Computed values

formula & space group & case & functional & remark & result \\
\hline
TiB2 & P6/mmm & interstitial H, most stable site, H next to 1 B and 3 Ti & DFT-r2SCAN & rough, from a coarse k-mesh & V$_{rel}$ 2.0 Å3 \\
α-quartz SiO2 & P3221 & N on O's site next to interstitial H, in its lowest form at each charge & DD-r2SCAN & not checked against measurements & relaxation volume in charge state +1 with the Fermi level at the valence band maximum 1.9 Å3; trace of the relaxation volume tensor for q = +1, E$_{F}$ at the CBM 22.6 Å3 \\
fcc Rh & - & V$_\text{Rh}$–Co$_\text{Rh}$, in the lowest-energy configuration along its migration path & DFT-r2SCAN & the same calculation in PBEsol missed its lab check & V$_{rel}$ -6.4 Å3 \\
TiSi2 & Fddd & P migration by the interstitial mechanism, at rest P takes a site of Si and pushes that atom out, with a the shortest axis and c the longest, at the highest saddle for diffusion along [100], P next to 5 Ti and 9 Si, host Si displaced off the lattice sites & DFT-r2SCAN & rough, from a coarse k-mesh & V$_{rel}$ 17.0 Å3 \\
MgO & Fm-3m & Co on Mg's site, in its lowest form at each charge & DFT-HSE06 & not checked against measurements & defect relaxation volume for q = 0 0.7 Å3 \\
monoclinic HfO2 & P21/c & Sn on Hf's site, in its lowest form at each charge & DD-r2SCAN & not checked against measurements & relaxation volume in charge state -2 with the Fermi level at the valence band maximum 16.9 Å3; trace of the relaxation volume tensor for q = -2, E$_{F}$ at the CBM 14.4 Å3; slope of defect formation energy vs. (001) biaxial tensile strain, charge state -2, Fermi level at VBM -284 meV/%; dE_f/dε (uniaxial stress ∥ [100], tensile ε > 0, q = -2, E$_{F}$ = E$_{VBM}$) -183 meV/% \\
wurtzite GaN & No. 186 & V$_\text{N}$–Li$_\text{Ga}$, minimum-energy configuration at every charge state & DD-r2SCAN & not checked against measurements & relaxation volume in charge state +1 with the Fermi level at the valence band maximum 8.1 Å3; trace of the relaxation volume tensor for q = +1, E$_{F}$ at the CBM 14.1 Å3; slope of defect formation energy vs. (001) biaxial tensile strain, charge state +1, Fermi level at VBM -200 meV/%; minimum ∂E$_{form}$/∂ε over orientations, uniaxial tension along [100] with lateral relaxation, charge state +1, Fermi level at E$_{v}$ -78 meV/%; max. dE_f/dε over orientations (uniaxial stress ∥ [100], tensile ε > 0, q = +1, E$_{F}$ = E$_{VBM}$) -62 meV/% \\
Si-I & - & point defect N$_\text{Si}$, minimum-energy configuration at every charge state & DD-r2SCAN & - & defect relaxation volume for q = 0 -18.6 Å3; strain derivative of the formation energy in charge state 0 under tensile biaxial strain in the (001) plane 145 meV/%; rate of change of the formation energy with uniaxial-stress tensile strain along [110], q = 0, lowest value over orientations 7 meV/%; highest slope of formation energy vs. tensile strain among defect orientations, uniaxial stress along [110], charge 0 129 meV/% \\